DFT results

OH-terminated amorphous HfO2 (6.7 OH nm⁻²), reaction O-[C3H9Si]* + Hf(OtBu)4 → O-Hf(OtBu)3* + [C3H9Si]OtBu (Hf(OtBu)4 = tetrakis(tert-butoxo)hafnium) at a full inhibitor layer of (dimethylamino)trimethylsilane (bound by SiMe3(NMe2) + H* → SiC3H9* + C2H7N; 2.5 per nm²), 1.19 nm² periodic slab, gas held at 10 Pa / transition-state theory on optB88-vdW//r²SCAN+rVV10 (remark: not checked against measurements; crowded by its periodic images; one patch of a glass that a learned potential made; with estimated vibrations) / lg(r_net / s⁻¹) per site, competing pathways excluded, T = 150 °C -14.9 / lg(r_net / s⁻¹) per site, competing pathways excluded, T = 250 °C -13.3 / lg(r_net / s⁻¹) per site, competing pathways excluded, T = 350 °C -12.2
bare Cu(110), reaction [C6H6N]* + MoO2Cl2 → Cl* + [C6H6N]MoO2Cl at a full inhibitor layer of aniline (bound by aniline → C6H6N* + ½ H2; 3.7 per nm²), 1.08 nm² cell, gas at 10 Pa / transition-state theory on optB88-vdW//r²SCAN+rVV10 (remark: not checked against measurements; from a constrained structure, not a true saddle; the top may be a constrained point on the way into the layer; with estimated vibrations) / lg(r_net / s⁻¹) per site, competing pathways excluded, T = 250 °C -0.5 / lg(r_net / s⁻¹) per site, competing pathways excluded, T = 400 °C -0.5 / lg(r_net / s⁻¹) per site, competing pathways excluded, T = 550 °C -0.4
bare ruthenium(0001), reaction HfCp2Me2 → C12H15Hf* + H* (by C-H scission; HfCp2Me2 = bis(cyclopentadienyl)dimethylhafnium) at a full inhibitor layer of 3-hexyne (bound by hexyne → C6H9* + ½ H2; 3.2 per nm²), less one molecule per cell,, 1.57 nm² periodic slab, gas held at 10 Pa / transition-state theory on optB88-vdW//r²SCAN+rVV10 (remark: not checked against measurements; assumes that the H is carried off; with estimated vibrations) / lg(r_net / s⁻¹) per site, competing pathways excluded, T = 150 °C -15.6 / lg(r_net / s⁻¹) per site, competing pathways excluded, T = 250 °C -13.3 / lg(r_net / s⁻¹) per site, competing pathways excluded, T = 350 °C -11.7
OH-terminated amorphous SiO2 (4.1 OH nm⁻²), reaction O-H* + Mo(MeCp)(CO)2(NO) → O-Mo(CO)2(NO)* + MeCpH (Mo(MeCp)(CO)2(NO) = dicarbonyl(methylcyclopentadienyl)(nitrosyl)molybdenum) at a full inhibitor layer of bis(dimethylamino)dimethylsilane (bound by SiMe2(NMe2)2 + H* → SiC4H12N* + C2H7N; 2.1 per nm²), less one molecule per cell,, 1.45 nm² periodic slab, gas held at 10 Pa / transition-state theory on r²SCAN+rVV10 (remark: not checked against measurements; a higher saddle may lie on the way; an unconfirmed saddle; one patch of a glass that a learned potential made; the reference layer relaxed to a lower form; the slab has a lower form; with estimated vibrations) / lg(r_net / s⁻¹) per site, competing pathways excluded, T = 150 °C -14.2 / lg(r_net / s⁻¹) per site, competing pathways excluded, T = 250 °C -11.9 / lg(r_net / s⁻¹) per site, competing pathways excluded, T = 350 °C -10.3